Calculated properties

crystal & symmetry & system & theory & result \\
\hline
Cs$_2$Co$_3$S$_4$ & C2/m, No. 12 & - & r²SCAN+rVV10 & largest spin moment on one atom 2.498 μB \\
BaPt$_2$InSn & P2$_1$/m, No. 11 & (010) slab, 7.0 Å thick film & r²SCAN+SOC & work function 3.45 eV \\